Computed values

| Compound | Case | Method | Imag. freq. (abs. value) [cm^-1] | r(H–Ti) for the extra bond linking the two reactants [Å] | Mayer bond index of the additional H–Ti bond joining the two reactants | q$_{Hirshfeld}$ (first reactant fragment) [e] |
|---|---|---|---|---|---|---|
| transition state of the gas-phase ligand exchange Pt(MeCp)(CH3)3 + TiCl4 → Pt(MeCp)(CH3)2Cl + Ti(CH3)Cl3 | singlet path | ωB97X-D3(BJ) | 152 | 2.30 | 0.12 | 0.49 |